amorphous In-Ga-Zn oxide (In:Ga:Zn = 10:1:1), O atom (of those within 4 Å) whose 1s level changes most at an O vacancy holding one H (charge +1) by LAK ΔSCF on r²SCAN geometries (remark: not checked against measurements; a learned potential made the glass; some sites aren't minima in HSE06) → site-to-site variation (1σ) in the O 1s core-level shift across 21 sites 0.35 eV
amorphous Ga-Zn oxide (Ga:Zn = 2:1), hydroxyl's O at interstitial H (charge +1) by HSE06 ΔSCF on r²SCAN geometries (remark: a learned potential made the glass; some sites include a lasting rearrangement of the glass) → site-to-site variation (1σ) in the O 1s core-level shift across 32 sites 0.46 eV